Within DD-RSH-CAM, the point defect Ru_i in GeAsSe (Pnna) is found to have a distance from the Ru atom to its nearest neighbour, Ge (charge -3) of 2.41 Å.